First-principles data

Within r2SCAN, Mg2In3GaO8 in R-3m ((11-20) biaxial strain, ε = -1.2%) is found to have a unit-cell parameter a of 6.213 Å, a c-axis length of 14.93 Å, a calculated density of 5.834 g/cm³, a mean nearest-neighbour (NN) spacing of 2.031 Å, a minimum first-shell distance around O of 1.947 Å and a largest O–ligand distance in the first coordination shell of 2.175 Å.

WNbS2Se2 in P-6m2 was studied in r2SCAN+D3(BJ), where its unit-cell parameter a equals 3.301 Å, its c-axis length equals 12.66 Å, its calculated density equals 6.932 g/cm³ and its mean nearest-neighbour (NN) spacing equals 2.501 Å.

Measurements on Ti3AlC (Pm-3m) find a = 4.156 Å (perovskite). Ti3AlC in Pm-3m was studied in r2SCAN, where its unit-cell parameter a equals 4.170 Å, its calculated density equals 4.180 g/cm³ and its mean nearest-neighbour (NN) spacing equals 2.258 Å.

Within r2SCAN, CaSn2 in P-3m1 is found to have a unit-cell parameter a of 4.484 Å, a c-axis length of 5.231 Å, a calculated density of 5.059 g/cm³, a mean nearest-neighbour (NN) spacing of 3.013 Å, a minimum first-shell distance around Ca of 3.253 Å and a largest Ca–ligand distance in the first coordination shell of 3.253 Å.

MgCdS2 in R3m (+0.5% uniaxial strain along [0001]) was studied in r2SCAN, where its unit-cell parameter a equals 4.074 Å, its c-axis length equals 20.07 Å, its calculated density equals 3.469 g/cm³, its mean nearest-neighbour (NN) spacing equals 2.474 Å, its minimum first-shell distance around Mg equals 2.446 Å and its largest Mg–ligand distance in the first coordination shell equals 2.470 Å.

Ga3VO7 in R3m ((11-20) biaxial strain, ε = -1%) was studied in r2SCAN, where its unit-cell parameter a equals 8.035 Å, its c-axis length equals 6.871 Å, its calculated density equals 4.776 g/cm³, its mean nearest-neighbour (NN) spacing equals 1.789 Å, its minimum first-shell distance around Ga equals 1.847 Å and its largest Ga–ligand distance in the first coordination shell equals 2.025 Å.

When unstrained CdSe (P63mc) is measured, a = 4.299, c = 7.015 Å (300 K). When unstrained CdSe (cadmoselite, wurtzite type, P63mc) is measured, the density is 5.66 g/cm³ (X-ray density). wurtzite cadmium selenide ((0001) biaxial strain, ε = -0.5%) was studied in PBEsol, where its unit-cell parameter a equals 4.274 Å, its c-axis length equals 7.044 Å, its calculated density equals 5.703 g/cm³, its mean nearest-neighbour (NN) spacing equals 2.624 Å, its minimum first-shell distance around Cd equals 2.624 Å and its largest Cd–ligand distance in the first coordination shell equals 2.631 Å.

Within r2SCAN, LaPbSbO6 in P312 ((11-20) biaxial strain, ε = -1%) is found to have a unit-cell parameter a of 5.443 Å, a c-axis length of 5.128 Å, a calculated density of 7.048 g/cm³, a mean nearest-neighbour (NN) spacing of 2.063 Å, a minimum first-shell distance around Pb of 2.162 Å and a largest Pb–ligand distance in the first coordination shell of 2.178 Å.

Zn2SnTe2Se2 in P2 was studied in r2SCAN, where its unit-cell parameter a equals 5.847 Å, its unit cell dimension b equals 5.839 Å, its c-axis length equals 5.941 Å, its calculated density equals 5.429 g/cm³, its mean nearest-neighbour (NN) spacing equals 2.543 Å and its cell angle beta (conventional cell) equals 92.05 deg.

Within r2SCAN, V9Ti2Re in Cmmm ((010) biaxial strain, ε = +3%) is found to have a unit-cell parameter a of 4.379 Å, a unit cell dimension b of 12.49 Å, a c-axis length of 6.216 Å, a calculated density of 7.232 g/cm³, a mean nearest-neighbour (NN) spacing of 2.538 Å and a minimum first-shell distance around V of 2.469 Å.

In the lab, LuVO4 (zircon-type, I41/amd) shows a density of 6.266 g/cm³ (single crystal, 296 K, X-ray density, single-crystal X-ray diffraction). scheelite-type lutetium orthovanadate was studied in r2SCAN, where its unit-cell parameter a equals 4.970 Å, its c-axis length equals 10.99 Å, its calculated density equals 7.093 g/cm³, its mean nearest-neighbour (NN) spacing equals 1.820 Å and its average distance between Lu and its 8 nearest neighbours equals 2.319 Å.

Within r2SCAN, Ta2CrFe in Fm-3m is found to have a unit-cell parameter a of 6.107 Å, a calculated density of 13.70 g/cm³, a mean nearest-neighbour (NN) spacing of 2.644 Å, a minimum first-shell distance around Ta of 2.644 Å and a largest Ta–ligand distance in the first coordination shell of 2.644 Å.